{"compound": "yttrium oxytelluride", "space_group": "I4/mmm", "system": "(001)-oriented surface", "method": "DFT (r2SCAN)", "surface energy [J/m2]": 0.7}
{"compound": "In7Pt4La3", "space_group": "C2/m", "system": "(100)-oriented surface", "method": "DFT (r2SCAN)", "adsorption energy of whole H2O in r2SCAN [eV]": -0.83}
{"compound": "wurtzite AlN", "space_group": "P63mc", "method": "r²SCAN+rVV10", "formation energy [eV/atom]": -1.7, "experimental value": "formation enthalpy = -76.47 kcal/mol (single crystal, 298.15 K, direct nitridation calorimetry)"}
{"compound": "Zr7Ag32SiSe32", "space_group": "I-42m", "method": "HSEsol", "density [g/cm³]": 6.06, "energy above competing phases [meV/atom]": 46}
{"compound": "NaCl-type scandium monosulfide", "method": "DFT (r2SCAN)", "magnetic moment [μB/atom]": 0.0}
{"compound": "InSr4O5", "space_group": "I4", "system": "(110)-oriented surface", "method": "DFT (r2SCAN)", "remark": "perhaps lowered by a distortion", "surface energy [J/m2]": 0.5}
{"compound": "Al11ZnTi4", "space_group": "P4mm", "method": "DFT (r2SCAN)", "formation energy [eV/atom]": -0.4}
{"compound": "VBiCa2O6", "space_group": "Cmc21", "method": "hybrid DFT (HSE06)", "volume [Å³/atom]": 15}
{"compound": "Li2CoTi4O20As4", "space_group": "P1", "method": "r²SCAN+U", "volume [Å³/atom]": 12}
{"compound": "AlScMgO4", "space_group": "P2/m", "system": "neutral O vacancy defect", "method": "hybrid DFT (HSE06)", "change of the net moment by a vacancy [μB]": 0.00}
{"compound": "Ca4Fe9O17", "space_group": "P1", "method": "r²SCAN+U+rVV10", "volume [Å³/atom]": 12}
{"compound": "Hf2Se3", "space_group": "Cc", "system": "(010) surface", "method": "r²SCAN+rVV10", "work function [eV]": 4.3}